DFT results

crystal; space group; system; method; result
bare monoclinic ZrO2(-111); -; "surface Zr atom (bonded to 6 O and H; 1.4 Å below the adsorbate-free surface's top heavy atom) beside intact adsorbed SiH2(NHtBu)2, coverage 0.75 per nm²"; r2SCAN on r2SCAN+rVV10 geometries; "ground-state q_Bader(Zr) 2.61 e; Bader atomic charge q(Zr) in the core-hole final state, hole charge counted 2.63 e"
ordered Hf0.5Zr0.5O2; Pc, No. 7; C at the O position next to La at the Hf position, polar orthorhombic phase, alternating Hf/Zr (001) layers, charge state -1, O site coordinated by 2 Hf (2.12–2.24 Å) and 2 Zr (2.15–2.26 Å); r2SCAN; QTAIM charge of a single Zr atom 4.9 Å away from the defect centre 2.66 e